Computed values

tetragonal BTO, Cr_Ba defect by r2SCAN with HSE06 band edges (remark: the perfect host is probably unstable at 0 K; a further charge may be stable; this method missed its lab check) => highest stable charge 4 e, lowest stable charge 0.00 e
zinc-blende gallium arsenide (F-43m, #216), Ge_As defect by hybrid DFT (HSE06) (remark: not checked against measurements) => highest stable charge 0.00 e, lowest stable charge -1 e
cubic aluminum antimonide, Zn_Al defect by DD-RSH-CAM (remark: this method missed its lab check) => highest stable charge 0.00 e, lowest stable charge -1 e
cubic indium phosphide (F-43m, #216), Si_P defect by hybrid DFT (HSE06) (remark: a further charge may be stable; not checked against measurements) => highest stable charge 0.00 e, lowest stable charge -1 e
Si2ON2 (Cmc21), Sb on Si's site by r2SCAN with HSE06 band edges (remark: a further charge may be stable; this method missed its lab check) => highest stable charge 1 e
GeSi3 (P-4m2), O on Ge's site, an ordered alloy by r2SCAN with HSE06 band edges (remark: this method missed its lab check) => highest stable charge 0.00 e, lowest stable charge -1 e
ordered Hf0.5Zr0.5O2 (P-1, #2), S_O defect, an ordered alloy, on the 2i site with 1 Hf + 2 Zr + 1 O neighbours at a mean 2.20 Å by r2SCAN with HSE06 band edges (remark: a further charge may be stable) => highest stable charge 6 e, lowest stable charge 0.00 e
wurtzite cadmium selenide, Ru_Cd defect by hybrid DFT (HSE06) => highest stable charge 2 e, lowest stable charge 0.00 e
alpha-silicon nitride, Au_i defect by DD-RSH-CAM (remark: a lower state may be missing; a further charge may be stable; this method missed its lab check) => highest stable charge 1 e
β-gallium(III) oxide (C2/m, #12), Ta_i defect by r2SCAN with HSE06 band edges (remark: a lower state may be missing; a further charge may be stable) => highest stable charge 5 e, lowest stable charge 2 e
indium gallium zinc oxide (R3m, #160), Ti_Zn defect by DD-RSH-CAM (remark: a further charge may be stable; this method missed its lab check) => highest stable charge 2 e, lowest stable charge 0.00 e
alpha-aluminium fluoride (R-3c, #167), H_F defect by DD-RSH-CAM => highest stable charge 2 e, lowest stable charge 0.00 e
hexagonal germania, As_Ge defect by r2SCAN with HSE06 band edges (remark: this method missed its lab check) => highest stable charge 1 e, lowest stable charge -1 e
zirconium dioxide (Pca21, #29), W_Zr defect by hybrid DFT (HSE06) (remark: a further charge may be stable) => highest stable charge 2 e
ordered In0.75Al0.25As (P-43m, #215), Co_Al defect, an ordered alloy by DD-RSH-CAM (remark: a further charge may be stable; this method missed its lab check) => highest stable charge 0.00 e, lowest stable charge -1 e
rhombohedral indium monoselenide, Sn_Se defect, on the 3a site with 3 In neighbours at a mean 2.65 Å by hybrid DFT (HSE06) (remark: a further charge may be stable) => highest stable charge 0.00 e
cristobalite-like GeSe2 (I-42d), N on Se's site by hybrid DFT (HSE06) (remark: a lower state may be missing; a further charge may be stable; not checked against measurements) => highest stable charge 1 e, lowest stable charge -1 e
2H-WSe2 (P63/mmc), Pd on W's site by hybrid DFT (HSE06) => highest stable charge 1 e
wurtzite ZnO (P63mc), Ga on Zn's site by DD-RSH-CAM (remark: a further charge may be stable; this method missed its lab check) => highest stable charge 1 e, lowest stable charge 0.00 e
hexagonal gallium nitride, W_i defect by hybrid DFT (HSE06) (remark: a lower state may be missing; a further charge may be stable; this method missed its lab check) => highest stable charge 5 e, lowest stable charge 0.00 e
baddeleyite-type hafnia, H_i defect by DD-RSH-CAM (remark: a lower state may be missing; this method missed its lab check) => highest stable charge 1 e, lowest stable charge -1 e
silicon-I, Ta_i defect by r2SCAN with HSE06 band edges (remark: a lower state may be missing) => highest stable charge 2 e, lowest stable charge -1 e
PZT 50/50 (R3m, #160), F_O defect, on the 9b site with 1 Ti + 1 Zr neighbours at a mean 2.05 Å by r2SCAN with HSE06 band edges (remark: a further charge may be stable; this method missed its lab check) => highest stable charge 1 e, lowest stable charge 0.00 e
cubic diamond (carbon), Gd_C defect by DD-RSH-CAM (remark: this method missed its lab check) => highest stable charge 2 e, lowest stable charge -1 e